{"formula": "Fe2TeO6", "sg": "P42/mnm", "xc": "r²SCAN+U+rVV10", "ρ_calc [g/cm^3]": 5.76, "energy relative to competing phases [meV/atom]": -96}
{"formula": "Ce3Tl5", "sg": "Cmcm", "xc": "r²SCAN", "ρ_calc [g/cm^3]": 10.24, "energy relative to competing phases [meV/atom]": -52, "E_coh per atom [eV atom⁻¹]": 3.24, "DOS at the Fermi level [per eV per atom]": 0.69}
{"formula": "hexagonal FeRh3", "sg": "P6_3/mmc", "xc": "r²SCAN", "ρ_calc [g/cm^3]": 11.25, "DOS at the Fermi level [per eV per atom]": 0.70}
{"formula": "CaPd3Si2", "sg": "P6/mmm", "xc": "r²SCAN", "ρ_calc [g/cm^3]": 6.76, "E_coh per atom [eV atom⁻¹]": 4.70, "DOS at the Fermi level [per eV per atom]": 0.451}
{"formula": "tetragonal K4Cd2SnAs4", "sg": "I-42m", "xc": "r²SCAN", "ρ_calc [g/cm^3]": 3.96, "energy relative to competing phases [meV/atom]": 37, "E_coh per atom [eV atom⁻¹]": 2.36}
{"formula": "hexagonal rubidium telluride (Rb2Te)", "sg": "P6_3/mmc", "xc": "r²SCAN+rVV10", "ρ_calc [g/cm^3]": 4.00, "energy relative to competing phases [meV/atom]": 10, "E_coh per atom [eV atom⁻¹]": 2.58, "experiment": "Rb2Te (phase not stated): density 3.62 g/cm³ (pycnometric)"}
{"formula": "Y3Cu3Sb4", "sg": "I-43d", "xc": "r²SCAN+rVV10", "ρ_calc [g/cm^3]": 7.26, "energy relative to competing phases [meV/atom]": 1, "E_coh per atom [eV atom⁻¹]": 4.51}
{"formula": "orthorhombic ReCoNi2", "sg": "Pmmn", "case": "NM calculation", "xc": "r²SCAN", "ρ_calc [g/cm^3]": 13.38, "E_coh per atom [eV atom⁻¹]": 5.31, "DOS at the Fermi level [per eV per atom]": 0.80}
{"formula": "6R-lead iodide", "xc": "r²SCAN+rVV10", "ρ_calc [g/cm^3]": 5.99, "energy relative to competing phases [meV/atom]": -731, "E_coh per atom [eV atom⁻¹]": 2.73, "experiment": "PbI2 (P-3m1): density 6.12 g/cm³ (specific gravity), cohesive energy 1.97 eV per atom"}
{"formula": "orthorhombic K2Mn4GeSe3", "sg": "Amm2", "xc": "r²SCAN+rVV10", "ρ_calc [g/cm^3]": 4.24, "E_coh per atom [eV atom⁻¹]": 3.60}
{"formula": "β-dipotassium ditelluride", "xc": "r²SCAN+rVV10", "ρ_calc [g/cm^3]": 3.41, "energy relative to competing phases [meV/atom]": 17, "E_coh per atom [eV atom⁻¹]": 2.71}
{"formula": "Na5Tl3Fe2O10", "sg": "C2/m", "xc": "r²SCAN+U", "ρ_calc [g/cm^3]": 6.70, "energy relative to competing phases [meV/atom]": 37}
{"formula": "HgAuTeCl", "sg": "P21/m", "xc": "r²SCAN+rVV10", "ρ_calc [g/cm^3]": 8.13, "energy relative to competing phases [meV/atom]": 88, "E_coh per atom [eV atom⁻¹]": 2.43}
{"formula": "hexagonal tungsten disulfide (WS2)", "sg": "P6_3/mmc", "xc": "GGA-PBE", "ρ_calc [g/cm^3]": 6.29, "energy relative to competing phases [meV/atom]": -833, "E_coh per atom [eV atom⁻¹]": 5.67, "experiment": "WS2 (tungstenite, P63/mmc): density 7.7325 g/cm³ (X-ray)"}
{"formula": "SrEuAs2", "sg": "P-62m", "xc": "r²SCAN+rVV10", "ρ_calc [g/cm^3]": 5.53, "energy relative to competing phases [meV/atom]": 9, "E_coh per atom [eV atom⁻¹]": 3.94, "DOS at the Fermi level [per eV per atom]": 0.72}
{"formula": "tetragonal LiF·2H2O", "sg": "I-42d", "xc": "r²SCAN+rVV10", "ρ_calc [g/cm^3]": 1.51, "energy relative to competing phases [meV/atom]": 40, "E_coh per atom [eV atom⁻¹]": 3.75}